DFT (r2SCAN) gives AuIrNi$_{2}$ (space group #123) a spectral width of the hyperbolic regime of 0.00 eV and an absorptive part ε$_{2}$ of the interband dielectric function averaged from 800 to 2500 nm of 72.